GaAl2Sb3 [P3m1], at 4 GPa / r²SCAN (remark: without LO-TO splitting) / highest Γ-point phonon frequency: 353 cm^-1
Ba2Pt [R-3m] / GGA-PBEsol (remark: without LO-TO splitting) / highest Γ-point phonon frequency: 106 cm^-1
ordered In0.25Al0.75P0.75Sb0.25 [P3m1], on the lattice of InAl3P3As / MACE-MPA-0 (machine-learned potential) (remark: without LO-TO splitting) / highest Γ-point phonon frequency: 474 cm^-1
PbZn3S4 [P-43m] / AM05+U (remark: without LO-TO splitting) / highest Γ-point phonon frequency: 301 cm^-1
ScTiNi4Al2 [P4/mmm] / r²SCAN (remark: without LO-TO splitting) / highest Γ-point phonon frequency: 358 cm^-1
CsSrH2F [P4/mmm], at 1.5 GPa / DFT-LDA (remark: without LO-TO splitting) / highest Γ-point phonon frequency: 1239 cm^-1
BiAlF6 [R-3], at 4 GPa / PET-MAD-S 1.6 (machine-learned potential) (remark: without LO-TO splitting) / highest Γ-point phonon frequency: 581 cm^-1
CoBiS [Pmn2_1], +1.5% biaxial strain in the (010) plane / r²SCAN (remark: without LO-TO splitting) / highest Γ-point phonon frequency: 310 cm^-1
Ti4Fe [I4/m] / MACE-MPA-0 (machine-learned potential) (remark: without LO-TO splitting) / highest Γ-point phonon frequency: 227 cm^-1
Tl3SbSe3 [R3m] / r²SCAN (remark: without LO-TO splitting) / highest Γ-point phonon frequency: 211 cm^-1
AlB2-type yttrium diboride / HSE (remark: without LO-TO splitting) / highest Γ-point phonon frequency: 693 cm^-1
VAu [Pmma] / DFT-LDA (remark: without LO-TO splitting) / highest Γ-point phonon frequency: 255 cm^-1
ScTa5 [P-62m] / PET-OMAD-S (machine-learned potential) (remark: without LO-TO splitting) / highest Γ-point phonon frequency: 269 cm^-1
SrAuSb [P-6m2], +1.6% uniaxial strain along [11-20] / GGA-PBEsol (remark: without LO-TO splitting) / highest Γ-point phonon frequency: 155 cm^-1
NiAs-type ScTe [P63/mmc], -1.5% uniaxial strain along [11-20] / HSE (remark: without LO-TO splitting) / highest Γ-point phonon frequency: 221 cm^-1
dinickel germanide [P6_3/mmc], +1% biaxial strain in the (11-20) plane, other dimensions held / r²SCAN (remark: without LO-TO splitting) / highest Γ-point phonon frequency: 289 cm^-1